Calculations on F⁻/NH4⁺ attack on the Si–N bond of Si(OSiH3)2(NH2)–NHSiH3 (SiON cluster model) in water (microsolvated by 3 additional H2O, c(preassociated etchant) = 1 mol/L, associative path) with ωB97M-V/C-PCM//B3LYP-D4 (remark: this method missed its lab check) yield a Gibbs energy of the product complex relative to the separated reactants (25 °C) of -29.5 kJ/mol.